* ordered Mg0.8Zn0.2Zr (P4mm, #99): DFT (r2SCAN) volume 21.9 Å³ per atom
* GdPt2 (Imma, #74): DFT (r2SCAN) bulk modulus 130 GPa